HSE06 on r²SCAN geometries gives heavily calcium-doped GaAs (F-43m, 1.4×10²¹ dopant atoms/cm³ on 6.25% of the gallium sites) (regularly spaced neutral dopants, constrained to the pristine r2SCAN cell, no SO coupling) (remark: this method missed its lab check; the mass is rough, as the band is strongly mixed) a hole effective mass from the plasma frequency of 0.643 m₀ and an unscreened plasma energy ħω_p of 1.72 eV.
HSE06 on r²SCAN geometries gives a Ga atom (neighbours O at 1.86, 1.90, 1.99, 2.11, 2.22 and 2.22 Å; nearest metal Ga at 2.89 Å; 5.14 Å from the defect) at an O vacancy holding one H (charge 0; as H on metal; the missing O was bonded to 3 Ga; nearest metals Ga at 2.0 Å, Ga at 2.0 Å, Ga at 2.1 Å, Ga at 3.2 Å and Ga at 3.4 Å) in amorphous Ga-Zn oxide (Ga:Zn = 5:1) (remark: not checked against measurements; a learned potential made the glass; it may ionize in a larger cell; this method's Ga and In couplings were 30 to 70% too small in two measured radicals; the isotropic part lacks core polarization; this form is never the stable one in HSE06) an A_iso(⁶⁹Ga) of 180 MHz, a principal ⁶⁹Ga hyperfine coupling constant of smallest magnitude of 176 MHz, a principal value of A(⁶⁹Ga) with the second-largest magnitude of 176 MHz and a largest-magnitude principal value of the ⁶⁹Ga hyperfine tensor of 187 MHz.
binary-encounter-Bethe (BEB) theory on G0W0 levels//ωB97X-D3(BJ) predicts that gaseous MoClBr (name: bromochloromolybdenum) (remark: not checked against measurements) has a total EI cross section (70 eV) of 13.6 Å², a total EI cross section (100 eV) of 12.9 Å², a total EI cross section (200 eV) of 9.85 Å², a total EI cross section (500 eV) of 5.63 Å² and a total EI cross section (1000 eV) of 3.37 Å².
r²SCAN+rVV10 predicts that Sc-doped polar orthorhombic ZrO₂ (Pca2₁) with Sc on 12.5% of cation sites and charge-compensating vacancies on 3.12% of O sites (on a (001) polar-phase template at -2% epitaxial strain, in its own energetically favored orientation, one Zr₂₈Sc₄O₆₂ quasirandom configuration) (remark: not checked against measurements; the polar phase is strongly distorted) has an energy difference from the polar Pca2_1 film, E − E_film(Pca2_1) of -24.3 meV per formula unit.
harmonic transition-state theory on RPBE//rev-vdW-DF2 gives the reaction AlCpI* → AlI* + (Cp)* on Al/Co-terminated CoAl(110) (remark: an adsorbate's ring lies on the surface, and has nearly left its metal; may include the slab's own magnetism; the program warned about an electronic state) a 200 °C forward rate constant, log10(k/s⁻¹) of 9.2, a 300 °C forward rate constant, log10(k/s⁻¹) of 10.0 and a 400 °C forward rate constant, log10(k/s⁻¹) of 10.5.
r2SCAN predicts that interstitial O in amorphous In-Ga-Zn-O with an In:Ga:Zn atomic ratio of 4:2:3 (charge -2, as an oxide ion, with O bonded to Zn at 1.93 Å, In at 2.11 Å, In at 2.20 Å, In at 2.55 Å) (remark: a learned potential made the glass) has a highest harmonic vibrational frequency of the defect atoms (host fixed) of 579 cm-1 and a Bader charge q_Bader of that O of -1.30 e.
DD-PBE0 on HSE06 geometries predicts that magnesium at the zirconium position complexed with hydrogen at an interstitial site in monoclinic O₂Zr (charge 0, spin 1/2, about C1 symmetry, nucleus: H with 1 O at 0.99 Å, 1 Mg at 2.12 Å and 1 Zr at 2.50 Å, part of the defect, 2.94 Å from the atom with the most spin) (remark: this charge is never the stable one) has an isotropic hyperfine constant a of the ¹H nucleus of -0.56 MHz, an axial component b of the ¹H hyperfine tensor (with A∥ = a + 2b) of 2.37 MHz and an atomic spin population (Voronoi partitioning) of 0.000 electrons.
r2SCAN gives an O atom (of a hydroxyl; neighbours In at 2.16 Å (which has 6 O), In at 2.27 Å (6 O), In at 2.32 Å (6 O); H at 0.991 Å; 0.99 Å from the defect) at interstitial H (charge -1; as a hydroxyl; nearest metals In at 2.5 Å, In at 2.7 Å, In at 2.7 Å, In at 2.7 Å and In at 2.8 Å) in amorphous In-Ga oxide (In:Ga = 2:1) (remark: such values missed their lab check; a learned potential made the glass; metals trap two of the electrons, and in HSE06 such forms are almost never as stable as charge +1; includes a lasting rearrangement of the glass) a C_Q (e²qQ/h) of ¹⁷O of -4.37 MHz and a η (EFG) of 0.59.
PBEsol on r²SCAN geometries predicts that rhodium diffusing by the vacancy mechanism in CHf (#225) (at a C lattice site with a paired C vacancy, rich limits bounded by the pure elements or by spontaneously forming vacancies, no competing compounds included) (remark: the same calculation in r2SCAN missed its lab check; diffusion in real samples may be far faster) has a diffusion activation energy at the equilibrium vacancy concentration under Hf-rich conditions of 2.70 eV and a diffusion activation energy at the equilibrium vacancy concentration under C-rich conditions of 3.92 eV.
HSE06 on r²SCAN geometries predicts that an In atom (bonded to 5 O; to 6 O without the defect; 2.49 Å from the defect) at an O vacancy (charge 0; the missing O was bonded to 3 In and 1 Zn; nearest metals In at 2.0 Å, In at 2.2 Å, In at 2.5 Å, Zn at 3.3 Å and In at 3.5 Å) in amorphous indium-zinc oxide (5:1 In:Zn) (remark: such values missed their lab check, which had only other elements; a learned potential made the glass; it may ionize in a larger cell) has a C_Q(¹¹⁵In) of -286 MHz.
r²SCAN+rVV10 on r²SCAN geometries predicts that an additional aluminum atom in the amorphous GeS₂ matrix (Fermi level at the middle of the band gap) (remark: not checked against measurements; a learned potential made the glass; the cell was lower at charge 0, which isn't counted; the guest binds to a flaw of the glass in some cells) has a stable charge state q of 1 e.
B2GP-PLYP-D3(BJ)//ωB97X-D3(BJ) predicts that gaseous Hf(OMe)4(PMe3) (name: tetramethoxo(trimethylphosphine)hafnium) (remark: not checked against measurements) has a vertical ionization energy of 8.49 eV and an adiabatic ionisation potential (AIP) of 7.32 eV.